{"formula": "CeLaTe6", "sg": "Amm2", "case": "sheet, 2 layers", "xc": "PBE+D3(BJ)", "largest local magnetic moment (spin contribution) [Bohr magnetons]": 0.563}